Simulation summary

* Re3TcC2 (Pmn21): r2SCAN meta-GGA shear modulus 268 GPa, Young's modulus 660 GPa
* PtTi5O12 (F222): r²SCAN+U bulk modulus 189 GPa
* Mg2VO4 (I41/amd): r²SCAN+U volume 10.3 Å³ per atom
* Sr16Sn7PoO32 (P2/m): r2SCAN meta-GGA magnetic moment 0.00 μB per atom